formula & space group & system & method & index of refraction at 589 nm (excitons included) \\
\hline
CsK2Br3 & Immm, #71 & pressure: 6 GPa & G0W0+BSE & 1.775 \\
pyrochlore Lu2Ti2O7 & Fd-3m & +0.5% biaxial strain in the (001) plane & HSE06+BSE & 2.432 \\